DFT results

ordered In₂Se₀.₅S₂.₅ [No. 59]
functional: r²SCAN
computed E_g: 0.81 eV

SrZrGe₂O₇ [No. 14]
functional: HSE
computed E_g: 5.74 eV